Simulation summary

PBEsol gives SrCa₂Te₃ (P3̄m1) (remark: without LO-TO splitting) a top optical phonon of 216 cm-1.

PBEsol gives VCr2Mn (I4/mmm) (remark: without LO-TO splitting) a top optical phonon of 356 cm-1.

MACE-MPA-0+D3(BJ) (machine-learned potential) predicts that Ba₃Lu₂O₆ (I4/mmm) (remark: without LO-TO splitting) has a top optical phonon of 548 cm-1.

SevenNet-0 (machine-learned potential) predicts that Cu₂GeSe₃ (Cmc2₁) (remark: without LO-TO splitting) has a top optical phonon of 243 cm-1.

MACE-MPA-0 (machine-learned potential) predicts that Sc₂MoO₆ (P4₂/mnm) (remark: without LO-TO splitting) has a top optical phonon of 778 cm-1.

PET-OMAD-S+D3(BJ) (machine-learned potential) predicts that Mg₂Cd₂STe₃ (Cm) (remark: without LO-TO splitting) has a top optical phonon of 318 cm-1.

PBEsol gives MgBeSn₂As₄ (I4̄) (remark: without LO-TO splitting) a top optical phonon of 496 cm-1.

PBEsol gives Hf₃RuZn₂ (P4/mmm) (remark: without LO-TO splitting) a top optical phonon of 185 cm-1.

PBEsol predicts that Fe₃Al₅ (P4/mmm) (remark: without LO-TO splitting) has a top optical phonon of 441 cm-1.

PBEsol gives La₂Ni (C2/m) (remark: without LO-TO splitting) a top optical phonon of 167 cm-1.

PET-OMat-S+D3(BJ) (machine-learned potential) gives K₂AgAuS₂ (C2/m) (remark: without LO-TO splitting) a top optical phonon of 331 cm-1.

MACE-MPA-0 (machine-learned potential) predicts that ScPtPdIn (F4̄3m) (remark: without LO-TO splitting) has a top optical phonon of 186 cm-1.

PET-OMat-S (machine-learned potential) gives MnCo₄ (I4/m) (remark: without LO-TO splitting) a top optical phonon of 251 cm-1.

PBEsol gives La₂Si₂O₇ (C2/m) (remark: without LO-TO splitting) a top optical phonon of 1001 cm-1.

PBEsol predicts that Sc₄RhPd₂Ga (R3̄m) (remark: without LO-TO splitting) has a top optical phonon of 246 cm-1.

PBEsol predicts that WMo₂Cr (F4̄3m) (remark: without LO-TO splitting) has a top optical phonon of 260 cm-1.

PBEsol predicts that Hf₂ZrSiC₄ (P3m1) (remark: without LO-TO splitting) has a top optical phonon of 812 cm-1.

PBEsol predicts that PbSn₂S₂Se (Cmc2₁) (remark: without LO-TO splitting) has a top optical phonon of 192 cm-1.

PBEsol gives CaMgAl (P6̄2m) (remark: without LO-TO splitting) a top optical phonon of 274 cm-1.

rVV10 predicts that Ac2SiBr2 (P-3m1) (remark: without LO-TO splitting) has a top optical phonon of 250 cm-1.

MACE-MPA-0+D3(BJ) (machine-learned potential) predicts that CuBi₃O₆ (P2/m) (remark: without LO-TO splitting) has a top optical phonon of 540 cm-1.

PBEsol predicts that BaGeOsO₆ (P312) (remark: without LO-TO splitting) has a top optical phonon of 742 cm-1.

PET-OMat-S (machine-learned potential) gives Cu2CdGeSeTe3 (Cm) (remark: without LO-TO splitting) a top optical phonon of 224 cm-1.

PBEsol predicts that La₃Cu₂ (I4/mmm) (remark: without LO-TO splitting) has a top optical phonon of 114 cm-1.